| compound | space group | theory | remark | result |
|---|---|---|---|---|
| Li2MgAl | Fm-3m | r2SCAN | - | K0 36 GPa |
| PaPtGa | P-62m | PBEsol | - | largest local moment 0.27 μB; Js 0.08 T; unsigned degree of spin polarisation at EF 45 %; energy by which FM order is favored over the best competing order 4 meV per magnetic atom |
| Pb2BiO2(PO4) | Cmc21 | r2SCAN | - | volume 16 Å3/atom |
| Ag2V2F15 | C2/m | r2SCAN+U | - | volume 16 Å3/atom |
| BaMnCoP2 | Cmme | r2SCAN | the magnetic order is undecided | net magnetization 0.4 μB per atom |
| KZr3Te6 | R-3 | r2SCAN+rVV10 | - | modulus of rigidity 13 GPa; elastic modulus (E) 32 GPa |
| AgF3 | R-3c | r2SCAN | - | volume 15 Å3/atom |
| Cr3OsB2 | Cm | r2SCAN | - | modulus of rigidity 170 GPa; elastic modulus (E) 401 GPa |
| SrRh3Pb2 | P6/mmm | r2SCAN | - | volume 22 Å3/atom |
| HfPt6Cu | Fm-3m | PBE | - | formation energy -0.5 eV atom⁻¹ |
| Na2LiAl(BO3)2 | P-3m1 | HSE06 | - | computed Eg 5.5 eV |
| Ti3IrH3 | Pm-3n | r2SCAN | - | density 8.11 g/cm^3; energy of cohesion 4.56 eV atom⁻¹; DOS at EF 0.369 per eV per atom |